Nb2Ru5Ir (Amm2) was studied in DFT-LDA, where its mean density of states in a window of roughly ±0.2 eV centred on EF equals 1.289 states/eV per atom.
Within HSE06 hybrid DFT, La2PdCuGe2 (P-6m2) (+0.8% uniaxial strain along [1-100]) is found to have a mean density of states in a window of roughly ±0.2 eV centred on EF of 0.361 states/eV per atom, a total energy per atom referenced to zero strain of 0.437 meV/atom and a uniaxial stress (tension positive) of 0.832 GPa.
Ga4AlN4As (I-4m2) (pressure: 20 GPa) was studied in r2SCAN+SOC, where its mean density of states in a window of roughly ±0.2 eV centred on EF equals 0.060 states/eV per atom.
Within HSE06 hybrid DFT, Hf3Sb2 (R-3m) is found to have a mean density of states in a window of roughly ±0.2 eV centred on EF of 0.582 states/eV per atom.
Within optB88-vdW, NiAg2Zn3 (P4/mmm) is found to have a mean density of states in a window of roughly ±0.2 eV centred on EF of 0.382 states/eV per atom.
Within optB88-vdW, Pt4SiP (R-3m) is found to have a mean density of states in a window of roughly ±0.2 eV centred on EF of 0.839 states/eV per atom.
ordered Mg0.25Cd0.75Se (C2/m) was studied in DFT-LDA, where its mean density of states in a window of roughly ±0.2 eV centred on EF equals 0.144 states/eV per atom.
Within DFT (PBEsol), Y4AsBiSb2 (Cmmm) (-3.6% biaxial strain parallel to (001)) is found to have a mean density of states in a window of roughly ±0.2 eV centred on EF of 0.165 states/eV per atom, a total energy per atom referenced to zero strain of 31.76 meV/atom and an average of the two in-plane principal stresses (tension taken as positive) of -5.377 GPa.
MgCo2Al3 (P4/mmm) (constrained to the MgRu2Al3 lattice) was studied in HSEsol, where its mean density of states in a window of roughly ±0.2 eV centred on EF equals 0.268 states/eV per atom, its electron spin polarization in an energy window around EF equals -15.08 % and its maximum local spin moment equals 1.228 μ_B.
Within DFT-LDA, MgIr3 (Imm2) (pressure: 6 GPa) is found to have a mean density of states in a window of roughly ±0.2 eV centred on EF of 0.458 states/eV per atom and a Fermi velocity averaged over the Fermi surface of 5.651 10⁵ m/s.
WZn2Ga (P4/mmm) was studied in r2SCAN meta-GGA, where its mean density of states in a window of roughly ±0.2 eV centred on EF equals 0.534 states/eV per atom, its Fermi velocity averaged over the Fermi surface equals 4.403 10⁵ m/s, its ħω_p (directional average) equals 5.217 eV, its Drude plasma frequency for light polarized in the basal plane equals 5.519 eV, its Drude plasma energy ħω_p along the c axis equals 4.553 eV and its orientation-averaged ρλ product equals 12.07 10⁻¹⁶ Ω m².
Within r2SCAN+SOC, Sc2TiC2 (C2/c) (constrained to the Sc2VC2 lattice) is found to have a mean density of states in a window of roughly ±0.2 eV centred on EF of 0.453 states/eV per atom.
Sc2HfN (Immm) was studied in v2-sregTM, where its mean density of states in a window of roughly ±0.2 eV centred on EF equals 0.794 states/eV per atom and its Fermi velocity averaged over the Fermi surface equals 2.738 10⁵ m/s.
ordered HfS0.5SeTe0.5 (P3m1) was studied in r2SCAN+D3(BJ), where its mean density of states in a window of roughly ±0.2 eV centred on EF equals 0.127 states/eV per atom.
Within r2SCAN+SOC, CsBiN (C2/m) (+1% biaxial strain parallel to (010)) is found to have a mean density of states in a window of roughly ±0.2 eV centred on EF of 0.568 states/eV per atom, a total energy per atom referenced to zero strain of 0.439 meV/atom and an average of the two in-plane principal stresses (tension taken as positive) of 0.162 GPa.
Within DFT (PBEsol), WMo2 (P4/nmm) (remark: doubtful) is found to have a mean density of states in a window of roughly ±0.2 eV centred on EF of 0.562 states/eV per atom.
LaPt2Ge2 (I4/mmm) was studied in HISS+SOC, where its mean density of states in a window of roughly ±0.2 eV centred on EF equals 0.438 states/eV per atom.
PtNiS4 (C2/m) was studied in DFT-LDA, where its mean density of states in a window of roughly ±0.2 eV centred on EF equals 0.369 states/eV per atom.
Y2Sb (P4/nmm) was studied in r2SCAN meta-GGA, where its mean density of states in a window of roughly ±0.2 eV centred on EF equals 0.740 states/eV per atom, its ħω_p (directional average) equals 2.937 eV, its Drude plasma frequency for light polarized in the basal plane equals 3.482 eV, its Drude plasma energy ħω_p along the c axis equals 1.274 eV, its orientation-averaged ρλ product equals 21.32 10⁻¹⁶ Ω m² and its resistivity–mean free path product in the basal plane equals 15.26 10⁻¹⁶ Ω m².
Within revTPSS, FeNi5 (P-6m2) is found to have a mean density of states in a window of roughly ±0.2 eV centred on EF of 1.334 states/eV per atom, an electron spin polarization in an energy window around EF of -75.31 % and a maximum local spin moment of 2.545 μ_B.
Within DFT-LDA, Ir3Rh (Pm-3m) is found to have a mean density of states in a window of roughly ±0.2 eV centred on EF of 1.010 states/eV per atom.
PtSnSb (Pmn21) was studied in DFT (PBEsol), where its mean density of states in a window of roughly ±0.2 eV centred on EF equals 0.320 states/eV per atom, its modulus of rigidity (Hill average) equals 34.45 GPa, its E_VRH equals 93.09 GPa, its ħω_p (directional average) equals 4.773 eV, its orientation-averaged ρλ product equals 18.30 10⁻¹⁶ Ω m² and its Hill-averaged Poisson ratio equals 0.351.
Within DFT-LDA, Ba2As (I4/mmm) is found to have a mean density of states in a window of roughly ±0.2 eV centred on EF of 0.627 states/eV per atom.
ordered TiZrGe0.5Si0.5 (P4mm) was studied in LAK (remark: doubtful: the average over energy may be far from the value at the Fermi level itself, and can even change the other way), where its mean density of states in a window of roughly ±0.2 eV centred on EF equals 0.764 states/eV per atom.
Within DFT-LDA, ScPt2Al3 (P6/mmm) is found to have a mean density of states in a window of roughly ±0.2 eV centred on EF of 0.430 states/eV per atom.
Within MS2, CaZnGe (P4/nmm) (constrained to the CaZnSn lattice) is found to have a mean density of states in a window of roughly ±0.2 eV centred on EF of 0.209 states/eV per atom.
Si4C3Ge (P-43m) (+1% equibiaxial strain in (001), other strain components zero) was studied in DFT (PBEsol), where its mean density of states in a window of roughly ±0.2 eV centred on EF equals 0.137 states/eV per atom, its total energy per atom referenced to zero strain equals 2.771 meV/atom and its average of the two in-plane principal stresses (tension taken as positive) equals 3.650 GPa.
Within DFT-LDA, Ba2CaNbO6 (C2/m) is found to have a mean density of states in a window of roughly ±0.2 eV centred on EF of 0.944 states/eV per atom.
Within DFT (PBEsol), YRuRhAs2 (I-4m2) is found to have a mean density of states in a window of roughly ±0.2 eV centred on EF of 0.453 states/eV per atom, a modulus of rigidity (Hill average) of 58.58 GPa, an E_VRH of 155.4 GPa, a C11 of 247.7 GPa, a C12 of 108.8 GPa and a C13 of 106.2 GPa.
face-centered tetragonal indium metal was studied in HISS, where its mean density of states in a window of roughly ±0.2 eV centred on EF equals 0.363 states/eV per atom and its Fermi velocity averaged over the Fermi surface equals 18.30 10⁵ m/s.
Within HSE06 hybrid DFT, TiRh2Al3 (P4/mmm) (+1.5% equibiaxial strain in (001), other strain components zero) is found to have a mean density of states in a window of roughly ±0.2 eV centred on EF of 0.295 states/eV per atom, a total energy per atom referenced to zero strain of 7.758 meV/atom and an average of the two in-plane principal stresses (tension taken as positive) of 5.697 GPa.
YNi2P2 (P-3m1) was studied in r2SCAN+rVV10, where its mean density of states in a window of roughly ±0.2 eV centred on EF equals 0.678 states/eV per atom.